Task: estimate the CCSD(T)//ωB97X-D3(BJ) result for gaseous Mn(NH2)(CO)3 (name: amidotricarbonylmanganese) (remark: not checked against measurements; spin-contaminated).
Answer: vertical electron affinity 1.26 eV, electron affinity E(optimized neutral) − E(optimized anion) 1.63 eV and first VDE of the corresponding monoanion 1.94 eV

Q: What does DFT-HSE06 give for S on Te's site in BiSbTe3 [P2/m] (an ordered alloy, on the 2n site with 1 Sb + 2 Bi neighbours at a mean 3.04 Å, with the pure elements as reservoirs) (remark: an unsure finite-size correction; not checked against measurements)?
A: The formation energy (EF = Eg/2) is 0.04 eV, the favoured charge state with the Fermi energy at the middle of the band gap is 0.00 e and the defect formation energy at the valence band maximum (q = 0) is 0.04 eV.

Task: estimate the r2SCAN on HSE06 geometries result for a complex of a Ca-for-Ga substitution and a S-for-N substitution (Ca(Ga)–S(N)) in wurtzite GaN (charge +1, spin 1/2, about Cs symmetry, nucleus: Ca with 4 N at 2.18 to 2.53 Å and 1 S at 2.53 Å, part of the defect, 2.22 Å from the atom with the most spin) (remark: the isotropic part lacks core polarization).
Answer: ⁴³Ca Fermi contact coupling -2.74 MHz and anisotropic ⁴³Ca hyperfine constant b (A∥ = a + 2b) -7.60 MHz

Q: What does ωB97M-V/SMD//B3LYP-D4 give for the In(OH)2(H2O)-PH2 + H2O2 reaction in water (In–P bond oxidation, cluster model of InP) (6 additional explicit water molecules, 1 M etchant, stepwise oxidation) (remark: this method missed its lab check; includes the metal's uptake of water; the metal may hold too few waters)?
A: The relative electronic energy of the pre-reactive complex (separated reactants set to zero) is -94.7 kJ/mol, the electronic energy of the first transition structure (In–O formation accompanied by 2 H transfers) measured from the reactants at infinite separation is -48.4 kJ/mol, the electronic energy of the uncleaved intermediate with a new non-water group attached to the metal, relative to the sum of the isolated reactant energies is -78.7 kJ/mol and the E_elec(PC) rel. to isolated reactants is -411.4 kJ/mol.